First-principles data

* Al₄Ni₄Ru₃FeMn₄ [P4̄3m], with the lattice vectors of Mn₄FeRu₃Ni₄Ga₄: AM05 calculated band-gap energy 0.00 eV